Calculated properties

With vdW-DF-cx, we obtain for cubic LiVCoAl (F-43m, No. 216) (remark: doubtful: the gap is so narrow that the bands may be inverted) a hole conductivity effective mass (directional harmonic mean) of 0.379 m₀. Calculations on SnSi3 (P-4m2) (at 1 GPa) with GFN1-xTB (tight binding) yield an atomic volume of 23.8 Å^3/atom.